Simulation summary

r²SCANh run on KMgP [P213] finished: formation energy per atom = -0.65 eV per atom
rev-vdW-DF2 run on tetragonal Ra3Au2O4Br2 [I4/mmm] finished: formation energy per atom = -1.69 eV per atom
r²SCAN run on orthorhombic CoBeB [Ima2] finished: formation energy per atom = -0.24 eV per atom
r²SCAN run on TiNiSi-type NbOsSi finished: formation energy per atom = -0.63 eV per atom
r²SCAN run on cubic NiZn3 [Fm-3m] finished: formation energy per atom = -0.13 eV per atom
r²SCAN+rVV10 run on orthorhombic Bi2GeO5 [Cmc21] finished: formation energy per atom = -1.59 eV per atom
r²SCAN run on AcCmTl2Po4 [I-4m2] finished: formation energy per atom = -0.99 eV per atom
r²SCAN+rVV10 run on monoclinic Cu2Al4Te7 [C2] finished: formation energy per atom = -0.45 eV per atom